Task: estimate the GGA-PBEsol result for the (10-10) face of trigonal Rh2In2Sn in #164 (11.5 Å thick).
Answer: density of states within about 0.2 eV of the Fermi level 0.576 states/eV per atom